First-principles data

HSE06 gives the (0001) surface of TaZn3 intermetallic in P6_3/mmc, No. 194 (11.1 Å film) a work function of 4.15 eV.
r²SCAN predicts that the (110) surface of Li2MgIn in Fm-3m (14.1 Å film) has a work function of 3.80 eV.
r2SCAN+SOC predicts that the (10-10) surface of SrLa2 intermetallic in P-3m1, No. 164 (13.1 Å film) has a work function of 2.76 eV.
mBEEF gives a (10-10) film of Ta2NbP3 (about 10 Å thick ({11-20} on the underlying hexagonal axes)) a work function of 4.10 eV.